Calculated properties

compound, case, functional, remark, quadrupole coupling C_Q of ¹⁷O [MHz]
a-InGaZnO4 cooled at a rate of 270 × 10¹² K/s, "O atom (bonded to 1 In, 1 Ga and 1 Zn; 3.84 Å from the defect) at interstitial H (charge -1; as H on metal; nearest metals Zn at 1.7 Å, In at 2.0 Å, Zn at 2.1 Å, Ga at 2.7 Å and Ga at 3.4 Å)", LAK on r2SCAN geometries, such values missed their lab check; a learned potential made the glass; usually not the lowest form at this charge, -5.25